Computed values

Q: What does PBEsol give for Sc6Zr2Fe (space group I4/mmm)?
A: The V/N is 21.3 Å³ per atom.

Q: What does r2SCAN give for LaRh2Ga2 (space group P4/nmm)?
A: The E_form is -0.89 eV atom⁻¹.